Computed values

Q: What does optB88-vdW//rev-vdW-DF2 give for adsorbed PH on Al-terminated θ-CuAl2(001) (remark: the same calculation in rev-vdW-DF2 missed its lab check)?
A: The formation energy (against PH3(g) and H2(g)) is -1.24 eV.

Task: estimate the r2SCAN result for Cr substituting for Au at an intrinsic stacking fault (ISF) on (111) in Au (space group Fm-3m) (remark: this method missed its lab check).
Answer: change in the fault energy per 1% of sites (estimated for a dilute random solution) 1.5 mJ/m²

Task: estimate the transition-state theory on optB88-vdW//r2SCAN+rVV10 result for AlCl3 adsorbed on a full inhibitor layer of (dimethylamino)trimethylsilane (bound by SiMe3(NMe2) + H* → SiC3H9* + C2H7N; 0.7 per nm²) on SiOCH model surface of methylated a-SiO2 (2.8 Si-CH3/nm², 1.4 OH/nm²) (supercell area of 1.45 nm²) (remark: not checked against measurements; one patch of a glass that a learned potential made; the slab may have a lower form; with estimated vibrations).
Answer: Arrhenius activation energy of molecular desorption (250 °C) 1.14 eV, log10 of the rate constant of molecular desorption in s⁻¹ (150 °C) 4.3, log10 of the rate constant of molecular desorption in s⁻¹ (250 °C) 7.0 and log10 of the rate constant of molecular desorption in s⁻¹ (350 °C) 8.7

Task: estimate the PBEsol result for the Σ3 (111)[1-10] symmetric tilt grain boundary in bcc Mo (loaded normal to the GB at 0 K, lateral dimensions fixed, 30-site bicrystal, minimum width 4.5 Å, GB spacing 14 Å, 450 eV cutoff, strain relative to the clean bicrystal length, tension positive) (remark: not fully relaxed).
Answer: normal stress (at 23.25% strain) 27.5 GPa and normal stress (at 24% strain) 25.2 GPa

Q: What does PBE0-D3(BJ) give for the gas-phase reaction SeH2 → SeH + H?
A: The bond dissociation enthalpy at 298 K is 319.9 kJ/mol and the reaction entropy at 298 K and 1 bar is 100 J/(mol K).

Task: estimate the ωB97M-V//r2SCAN+rVV10 result for 1,3-dimethylimidazol-2-ylidene adsorbed on hydroxylated monoclinic ZrO2(-111), with 4.5 bridging OH per nm² (molecularly adsorbed at 0.75 per nm²) (remark: not checked against measurements; a bond of the surface opens).
Answer: adsorption energy (negative if bound) -1.56 eV

Task: estimate the LAK on r2SCAN geometries result for an H atom (neighbours Ga at 1.71 Å (which has 2 O), Ga at 1.77 Å (3 O); nearest O at 2.70 and 2.72 Å) at an O vacancy holding one H (charge 0; as H on metal; the missing O was bonded to 2 Ga and 1 Zn; nearest metals Ga at 1.7 Å, Ga at 1.8 Å, Zn at 3.1 Å, Zn at 3.4 Å and In at 3.8 Å) in amorphous InGaZnO4 with a low mass density of 5.24 g cm⁻³ (remark: not checked against measurements; a learned potential made the glass; this form is never the stable one in HSE06).
Answer: isotropic ¹H hyperfine coupling 93 MHz, principal ¹H hyperfine value (smallest in size) 89.0 MHz, principal ¹H hyperfine value (middle in size) 92.0 MHz and principal ¹H hyperfine value (largest in size) 98.0 MHz

Q: What does RPBE give for Al substituting for Cu at the coincidence interface of Al-terminated θ-CuAl2(001) with Ti(0001) (one antisite atom per 1.08 nm², matched at 3:15 surface cells, rotated by 15°, Ti strained by 0.1% and -3.6%) (remark: the same calculation in r2SCAN missed its lab check; an idealized interface, with no sites tried inside the Ti; the partner has distorted; the interface was relaxed in a higher electronic state; the conductor would break within itself first)?
A: The Rice-Wang change in the work of separation per antisite atom (negative if embrittling) (antisite atom on the Ti fracture surface) is 0.67 eV.

Q: What does r2SCAN ΔSCF on HSE06 geometries give for a Ga atom (bonded to 3 O at 1.78 to 1.95 Å and 1 N at 1.93 Å; bonded to the added N; 4.1 Å into the amorphous InGaZnO4 from the interface) at an O vacancy with added N (charge +2; spin moment 1 μB; 2.6 Å into the amorphous InGaZnO4 from the interface) in a stack of non-crystalline Al2O3 layer over a non-crystalline InGaZnO4 underlayer (remark: atoms' shifts narrowly missed their lab check; one small model of the interface; the mean of any spin-split line; includes a wider rearrangement of the stack; atoms move off their sites)?
A: The core-level Ga 2p binding-energy shift (relative to the same atom without the defect) is 0.11 eV.

Q: What does r2SCAN+rVV10 give for the reaction O-H* + ZnEt2 → O-ZnEt* + C2H6 (first ligand exchange) on hydroxylated wurtzite ZnO(0001) surface with a bridging OH density of 5.6 nm⁻² (surface supercell of 1.08 nm²) (remark: other bonds change too; the polar slab has an unscreened field)?
A: The length of the new Zn-O bond in the product is 1.88 Å.

Q: What does r2SCAN with semicore states give for a Zn atom (bonded to 4 O at 1.88 to 2.03 Å) in amorphous oxide with a metal composition of In:Ga:Zn = 1:1:2 (quenched structure 6, no defects) (remark: such values missed their lab check; a learned potential made the glass)?
A: The quadrupole coupling C_Q of ⁶⁷Zn is -26.4 MHz.

Q: What does ωB97X-D3(BJ) give for gaseous RuCl2⁺ (quartet, cation of: ruthenium dichloride)?
A: The harmonic wavenumber (mode 1 of 3 in ascending order) is 110 cm-1, the harmonic wavenumber (mode 2 of 3 in ascending order) is 481 cm-1 and the harmonic wavenumber (mode 3 of 3 in ascending order) is 496 cm-1.

Q: What does HSE06 give for Cr on Si's site in 4H-SiC (space group P63mc) (4H polytype, charge -2, spin 2, on the quasi-cubic site of Si, about C3v symmetry)?
A: The net spin on all the C atoms is 0.21 electrons, the net spin on all the Cr atoms is 3.40 electrons and the net spin on all the Si atoms is 0.40 electrons.

Q: What does DD-PBE0 give for interstitial H in amorphous In-Ga-Zn oxide (In:Ga:Zn = 2:1:1) (mean over samples) (remark: a learned potential made the glass; the activation energy is too high, to judge by measurements)?
A: The long-range migration barrier from the deepest site (charge +1) is 1.37 eV.

Q: What does harmonic transition-state theory on rev-vdW-DF2 give for the reaction C2H5* → CH3CH* + H* on Si-terminated PtSi(011) (axes b < a < c) (remark: this method missed its lab check on barriers)?
A: The log10 of the forward rate constant in s⁻¹ (200 °C) is -5.1, the log10 of the forward rate constant in s⁻¹ (300 °C) is -2.0, the log10 of the forward rate constant in s⁻¹ (400 °C) is 0.2 and the log10 of the backward rate constant in s⁻¹ (300 °C, per site at unit coverages) is 4.5.

Task: estimate the PBEsol ΔSCF on r2SCAN geometries result for an O_C-Mg_C pair in diamond (C) (charge -2, atom: Mg with 1 O at 1.72 Å and 10 C at 1.85 to 2.58 Å, part of the defect) (remark: such values missed their lab check, which had only other elements; the frozen core may make Mg's shifts 10 to 20% too large).
Answer: core-level Mg 2p binding-energy shift (relative to Mg on C's site at charge -2) 0.96 eV